Simulation summary

a Σ9(221) grain boundary in Cu with C in hole 1 and C for its roomy atom and its tight atom taken out | LDA (SIESTA, on a learned potential's structure, single-ζ) | specific resistance γ_R 1.056 fΩ m²
(110) twist grain boundary (Σ = 3) of Mo with O inserted interstitially in cavity 1 | r²SCAN (our DFT code, on a learned potential's structure) | specific resistance γ_R 1.168 fΩ m²
Σ17(410) grain boundary in Mo with S in hole 1 and its roomy atom taken out and S for its tight atom | LDA (SIESTA, on a learned potential's structure, single-ζ) | specific resistance γ_R 1.062 fΩ m²
a Σ13(134) grain boundary in Cu with O in hole 1 | LDA (SIESTA, on a learned potential's structure, single-ζ) | specific resistance γ_R 0.5603 fΩ m²